Computed values

Within r2SCAN, In3Ga2Al4As9 in Imm2 is found to have an atomic volume of 25 Å³/atom. Bi2Ti2O7 in P2_12_12_1 was studied in r2SCAN, where its atomic volume equals 13 Å³/atom. Within the study of doping limits (r²SCAN, against HSE06's band edges), Sn4B2O11 in P2 is found to have a lowest Fermi level attainable by p-type doping, referenced to the VBM of 1.06 eV. Ni3Al5S in R-3m was studied in r2SCAN, where its magnetic moment per atom equals 0.0 μ_B/atom.